DFT-r2SCAN gives GeScBiTe4 (I-4m2) a cell volume per atom of 31.8 A^3/atom.
r2SCAN+rVV10 gives W4Ir4MnCo7 (Cm) (far pair) a density of states within about 0.4 eV of the Fermi energy of 0.592 states/eV per atom, a DOS spin polarization near EF of -3.33 %, a M_tot per cell of 18.08 μ_B and a max. atomic spin moment ms of 3.185 μ_B.